Computed values

- trigonal YScTeO₆ [P3̄1c, trigonal]: r2SCAN E_f -2.71 eV/atom
- rhombohedral GaSiSe [R3̄m, rhombohedral]: r²SCAN+rVV10 E_f -0.45 eV/atom
- NiP [Pbca]: r2SCAN E_f -0.47 eV/atom
- triclinic Ho₂Zn(SO₄)₂(TeO₃)₂ [P1̄, triclinic]: r2SCAN E_f -2.09 eV/atom
- Ca(HF2)2 [Fddd]: r2SCAN E_f -2.80 eV/atom
- tetragonal Tl₂HgSnSe₄ [I4̄2m, tetragonal]: r²SCAN+rVV10 E_f -0.44 eV/atom
- LaMoO5 [P21/c]: r2SCAN E_f -2.63 eV/atom
- Ba2Ru3O10 [C2/m]: r2SCAN E_f -1.66 eV/atom
- tetragonal calcium hexafluoroarsenate [P4̄m2, tetragonal]: r²SCAN+rVV10 E_f -2.70 eV/atom
- scheelite-type yttrium orthovanadate [I4₁/a, tetragonal]: r2SCAN E_f -3.27 eV/atom
- rhombohedral Ca₂AsI [R3̄m, rhombohedral]: r²SCAN+rVV10 E_f -1.65 eV/atom
- rhombohedral cobalt orthogermanate [R3̄m, rhombohedral]: r²SCAN+U E_f -1.59 eV/atom
- NiAs-type rhodium monotelluride: r2SCAN E_f -0.34 eV/atom
- hexagonal La₃AlTiS₇ [P6₃, hexagonal]: r2SCAN E_f -2.14 eV/atom
- Gd3ScO6 [R-3]: r2SCAN E_f -3.76 eV/atom
- monoclinic Hg₃TeS₂ [Cc, monoclinic]: r²SCAN+rVV10 E_f -0.17 eV/atom
- monoclinic CaRhF₅ [C2/c, monoclinic]: r2SCAN E_f -2.82 eV/atom
- monoclinic Sr₃CuIrO₆ [C2/c, monoclinic]: r2SCAN E_f -2.12 eV/atom
- rhombohedral As₂Te₂S [R3̄m, rhombohedral]: r²SCAN+rVV10 E_f -0.04 eV/atom
- monoclinic InF₂ [C2/c, monoclinic]: r2SCAN E_f -2.50 eV/atom
- monoclinic BiTeO₄ [Cc, monoclinic]: r2SCAN E_f -1.23 eV/atom
- tetragonal GaHfSbO₆ [P4₂nm, tetragonal]: r2SCAN E_f -2.43 eV/atom
- tetragonal Cu₂MgGeTe₄ [I4̄2m, tetragonal]: r²SCAN+rVV10 E_f -0.31 eV/atom
- rhombohedral ScAlCO [R3̄m, rhombohedral]: r2SCAN E_f -1.92 eV/atom